DFT results

Task: estimate the PET-OMAD-S (machine-learned potential) result for I substituting for S (next to 1 Nb, 1 Ta and 1 W) in a sheet of TaNbW2S8 (1 in 24).
Answer: substitution energy 0.61 eV

Task: estimate the PBE result for indium at the tin position in Ag2PbSe4Sn (I-4, tetragonal) (substitution level 1/4) (remark: doubtful: it includes the strain energy of another functional's geometry).
Answer: substitution energy -0.25 eV

Task: estimate the r2SCAN result for vanadium at the tantalum position in a sheet of tantalum diselenide (substitution level 1/12).
Answer: substitution energy -0.32 eV

Task: estimate the PBE result for bismuth at the germanium position (next to 2 Ge and 2 Si) in GeSi (Pmma, orthorhombic) (substitution level 1/16).
Answer: substitution energy 1.40 eV

Task: estimate the PBEsol result for tin at the arsenic position in AsBeLi (P4/nmm, tetragonal) (substitution level 1/8).
Answer: substitution energy 1.73 eV

Q: What does r2SCAN give for yttrium at the strontium position in Al4Sr (I4/mmm, tetragonal) (substitution level 1/5)?
A: The substitution energy is 0.22 eV.

Q: What does r2SCAN+SOC give for zinc at the copper position (6-fold site) in Cu5Lu (F-43m, cubic) (substitution level 1/20) (remark: doubtful: it includes the strain energy of another functional's geometry)?
A: The substitution energy is -0.21 eV.

Task: estimate the PBEsol result for Ge substituting for P in GaP (R-3m) (under +0.75% of biaxial strain in the (0001) plane, 1 in 14).
Answer: substitution energy 1.11 eV

Task: estimate the MACE-MPA-0 (machine-learned potential) result for palladium at the platinum position in Al2NiPt (I4/mmm, tetragonal) (substitution level 1/8).
Answer: substitution energy 0.38 eV

Q: What does r2SCAN give for tin at the scandium position (site 1 of 2) in AlN2Sc (P-3m1, trigonal) (substitution level 1/12)?
A: The substitution energy is 5.62 eV.

Q: What does PBE give for lead at the antimony position in Bi3Pt2Sb (R-3, rhombohedral) (substitution level 1/4) (remark: doubtful: it includes the strain energy of another functional's geometry)?
A: The substitution energy is 0.53 eV.

Q: What does r2SCAN give for O substituting for C (site 1 of 3) in SnC (P3m1) (1 in 12)?
A: The substitution energy is -1.68 eV.